Computed values

As2Ge2NbZr (P4mm)
functional: WC
energy of formation: -0.67 eV/atom

VCrNi8 (P4/m)
functional: optB86b-vdW
density of states within about 0.2 eV of the Fermi level: 1.333 states/eV per atom